Computed values

formula, space group, system, method, result
monoclinic La₃Rh₁₈Ga₂Si₁₀, C2, far pair, HISS, "near-Fermi-level density of states (DOS, window half-width ≈ 0.4 eV) 0.268 states/eV per atom"
tetragonal Na₄UO₅(001), I4/m, 4.6 Å film, HSE06, nearest-neighbor distance averaged over all atoms 2.159 Å; slab thickness between the outermost nuclei 2.443 Å; smallest interatomic separation 1.999 Å
monoclinic Cu₂BiF₈, C2/m, -, optB88-vdW, "near-Fermi-level density of states (DOS, window half-width ≈ 0.4 eV) 0.606 states/eV per atom; largest atomic spin magnetic moment 0.000 Bohr magnetons"
tetragonal Ru₄Ni₃PtAl₈, I4/mmm, -, SevenNet-l3i5 (machine-learned potential), formation energy per atom -0.79 eV atom⁻¹